DFT results

According to r²SCAN with half a core hole, an O atom (neighbours Zn at 1.96 Å (which has 4 O), Zn at 2.04 Å (4 O), Zn at 2.05 Å (4 O), In at 2.14 Å (5 O); 2.43 Å from the defect) at an O vacancy (charge +2; the missing O was bonded to 1 In and 3 Zn; nearest metals Zn at 1.8 Å, Zn at 2.0 Å, Zn at 2.2 Å, In at 2.4 Å and Ga at 3.5 Å) in amorphous In-Ga-Zn oxide (In:Ga:Zn = 1:1:4) (1 eV broadening, energy scale calibrated to ZnO's measured peak) (remark: such values missed their lab check; a learned potential made the glass) has an E<sub>onset</sub> (O K-edge, σ = 0.25 Mb) of 531.67 eV, a normalized first moment of the O K-edge XAS spectrum over 528–548 eV of 538.69 eV, a 1st peak energy in O K-XANES (of 3 peaks) of 535.5 eV, an O K-edge absorption peak energy (2nd of 3 peaks) of 542.6 eV and an O K-edge XAS peak energy E<sub>peak</sub> (3rd of 3) of 547.3 eV.
At the r²SCAN+rVV10 level, a surface O atom (bonded to H and Zn, and to Al of the adsorbate; 0.6 Å above the adsorbate-free surface's top heavy atom; one of 2 alike) beside intact adsorbed AlCl3 on hydroxylated wurtzite ZnO(0001) with a bridging OH density of 5.6 × 10¹⁴ cm⁻² (adsorption density 0.92 nm⁻²) (remark: the slab has an unscreened polarization field; partly dissociated, with a bond stretched by over 18%; at best metastable, as a reacted form is lower; a bond of the surface opens) shows a d_O-H of 0.97 angstrom, a d_O-Zn of 2.03 angstrom and an O–Al bond length to the adsorbate of 1.80 angstrom.
According to r2SCAN meta-GGA, the •Ga≡As3 defect near the HfO<sub>2</sub>/GaAs(110) interface (1.0 Å into the GaAs from interface 1, the upper (110) face of GaAs against HfO2, total charge +1, reaction: Ga-H + H on an anion → bare Ga + H2) (remark: one path at one site in one model; not checked against measurements) has an activated-complex energy relative to an isolated uncharged dangling bond, H<sub>2</sub> in vacuum and a hole at the GaAs valence-band top of -0.36 eV and a final-state energy relative to the isolated neutral dangling bond, gas-phase H<sub>2</sub> and a hole at the GaAs VBM of -0.66 eV.
At the ωB97X-D3(BJ) level, the post-reaction complex of the ligand exchange RhF<sub>6</sub> + SiCl<sub>4</sub> → RhClF<sub>5</sub> + SiCl<sub>3</sub>F in the gas phase (quartet PES) shows a Rh-F internuclear distance for the bond broken in going from reactants to products of 3.81 angstrom, a bond order (Mayer) of the Rh–F bond broken on going from reactants to products of 0.00, a Si-Cl internuclear distance for the bond broken in going from reactants to products of 3.65 angstrom, a bond order (Mayer) of the Si–Cl bond broken on going from reactants to products of 0.00, a Rh–Cl distance (bond formed in the reaction) of 2.39 angstrom and a Rh-Cl Mayer bond order (bond formed by the reaction) of 0.60.
At the optB88-vdW//rev-vdW-DF2 level, the reaction Cu(P(CH3)3)(Cp)* → Cu(cyclo[CCHCHCHCH])(P(CH3)3)* + H* on Al-terminated θ-CuAl2(001) precovered with 6.6 CH3 per nm² (lateral cell area: 1.83 nm²) (remark: the same calculation in rev-vdW-DF2 missed its lab check on clean surfaces' barriers; the surface itself rearranges; the layer rearranges into a higher form than its reference, and a lower one may exist) shows a forward activation barrier from the adsorbed reactant of 1.17 eV.
According to PBEsol on r²SCAN+rVV10 geometries, a shorted capacitor of wurtzite Zn0.67Mg0.33O (0001) between N-ended HfN(111) electrodes (8 cation planes thick, ordered alloy with zigzag chains of the rarer cation, rock-salt HfN strained to fit the film, abrupt single-domain model) (remark: the same calculation in HSE06 missed its lab check; an electrode reconstructed; a band edge is near the Fermi level in r2SCAN+rVV10, so carriers may spill into the film) has an electron Schottky barrier height with polarization pointing away from the interface of 0.45 eV, a φ<sub>Bn</sub> at the interface where P points from the film into the electrode of -0.15 eV, a p-type SBH (polarization away from the interface) of 1.19 eV and a φ<sub>Bp</sub> at the interface where P points from the film into the electrode of 1.79 eV.
According to DD-r²SCAN, N on O's site next to N on O's site in HfO2 (Pca21) (in its lowest form at each charge) (remark: the spin is unsure; a doubtful electronic state; its two charges lie on unlike sites or axes; not checked against measurements) has a charge-state transition level (3+/2+) referenced to the VBM of 2.30 eV, a ∂(ε(+3/+2) − E<sub>VBM</sub>)/∂P of -26 meV/GPa and a pressure coefficient of the energy separation from the (+3/+2) level up to the CBM of 37 meV/GPa.
At the rev-vdW-DF2 level, gaseous Ru(C16H20) (C16H20 has SMILES CC(C)(c1ccc[cH-]1)C(C)(C)c1ccc[cH-]1) (from the crystal with space group P21/c, 12 formula units per primitive cell) shows a permanent dipole moment of 1.34 D and a mean Ru-C bond length of 2.173 angstrom.
According to r²SCAN-D4//ωB97X-D3(BJ), the reactant complex of the gas-phase ligand exchange Pt(MeCp)(CH3)3 + Al(C2H5)3 → Pt(C2H5)(MeCp)(CH3)2 + Al(C2H5)2(CH3) (singlet) (remark: not checked against measurements) has a relative enthalpy ΔH at 298 K (isolated reactants taken as zero) of -12.2 kJ/mol.
At the LAK on r²SCAN geometries level, an In atom (neighbours O at 2.09, 2.09, 2.16, 2.24, 2.24 and 2.29 Å; nearest metal Ga at 3.02 Å; 4.97 Å from the defect) at an O vacancy with one H 2.3 Å away (charge 0; as H on metal; the missing O was bonded to 1 Ga and 2 Zn; the metals nearest to the vacant site are Ga at 1.7 Å, Zn at 1.8 Å, Zn at 2.2 Å, Zn at 2.6 Å and Ga at 3.2 Å) in amorphous phase of In-Ga-Zn-O with 1:3:6 cation stoichiometry (remark: a learned potential made the glass; this form is never the stable one in HSE06) shows an integrated s spin density within the atom's PAW sphere of 0.003 electrons, a p-electron spin moment of the atom within its PAW sphere of 0.002 electrons and a local d spin magnetization in the PAW sphere of 0.001 electrons.
At the collision-limit rate theory on r²SCAN-D4//ωB97X-D3(BJ) level, the gas-phase ligand-exchange reaction Zr(CH<sub>3</sub>)<sub>2</sub>F<sub>2</sub> + Al(CH<sub>3</sub>)<sub>3</sub> → Zr(CH<sub>3</sub>)<sub>3</sub>F + Al(CH<sub>3</sub>)<sub>2</sub>F (remark: not checked against measurements; no saddle was found, and the real rate may be far lower) shows a log10 of an upper limit on the rate constant (cm³ molecule⁻¹ s⁻¹) at 100 °C in the high-pressure limit of -13.8, a log10 of an upper limit on the rate constant (cm³ molecule⁻¹ s⁻¹) at 200 °C in the high-pressure limit of -12.8, a log10 of an upper limit on the rate constant (cm³ molecule⁻¹ s⁻¹) at 300 °C in the high-pressure limit of -12.0 and a log10 of an upper limit on the rate constant (cm³ molecule⁻¹ s⁻¹) at 400 °C in the high-pressure limit of -11.5.
At the rev-vdW-DF2 level, the H<sub>2</sub>Se/C54-TiSi<sub>2</sub>(001) adsorption system with a bare substrate (molecular adsorbate, areal density 0.64 nm⁻²) (remark: not checked against measurements; the thin slab distorts; the surface is metastable, as it has a lower form; at best metastable, as a reacted form is lower in r2SCAN+rVV10) shows an E<sub>ads</sub> (negative for stable adsorption) of -0.91 eV.
At the ωB97M-V//ωB97X-D3(BJ) level, the gas-phase dissociation Hf(OMe)4(PMe3)⁺ → Hf(OMe)4⁺ + PMe3 (remark: not checked against measurements) shows a D(0 K) of 2.22 eV.
According to r2SCAN meta-GGA, an O atom (bonded to 4 In; 2.65 Å from the defect) at an O vacancy holding one H (charge -1; as H on metal; the missing O was bonded to 2 In and 2 Zn; nearest metals Zn at 1.7 Å, In at 1.9 Å, Zn at 2.2 Å, In at 2.4 Å and Zn at 3.3 Å) in amorphous phase of In-Ga-Zn-O with 3:1:1 cation stoichiometry (remark: such values missed their lab check; a learned potential made the glass; it may ionize in a larger cell; metals trap two of the electrons, and in HSE06 such forms are almost never as stable as charge +1) has a C_Q (e²qQ/h) of ¹⁷O of 3.52 MHz and an EFG tensor asymmetry of 0.42.
At the transition-state theory with Eckart tunneling on PW6B95-D3(BJ)//ωB97X-D3(BJ) level, the gas-phase ligand exchange VOCl3 + SiH3N(CH3)2 → VO(N(CH3)2)Cl2 + SiH3Cl (remark: not checked against measurements) shows a log10 rate constant (cm3 molecule-1 s-1, 100 °C, high-P limit) of -19.2, a log10 rate constant (cm3 molecule-1 s-1, 200 °C, high-P limit) of -18.6, a log10 rate constant (cm3 molecule-1 s-1, 300 °C, high-P limit) of -18.1 and a log10 rate constant (cm3 molecule-1 s-1, 400 °C, high-P limit) of -17.8.
According to r2SCAN meta-GGA, Pt replacing Al in cubic ScAl (Pm-3m, cubic) (remark: not checked against measurements) has a dissolution energy of Pt with elemental bulk Pt and Al as reference states of -1.40 eV.